Calculated properties

otherwise H-covered Si(110), band of the umbrella of GeH3 bonded to Ge (one mode per cell) at the reacting site before the step GeH3* → GeH* + H2(g) (at two bonded surface atoms (Ge-GeH3 and Ge-H)), 1.3 nm² cell / DFT (PBEsol) (remark: not checked against measurements) / infrared intensity (per cell, field normal to the surface) 76 km/mol